Computed values

We ran r2SCAN on Co1 Mn1 N2 (space group R3m) and found that its net magnetization is 0.00 μ_B/atom.

We ran r2SCAN+rVV10 on C3 Ce2 N6 (space group C2/m) (remark: the magnetic order is undecided) and found that its net magnetization is 0.00 μ_B/atom.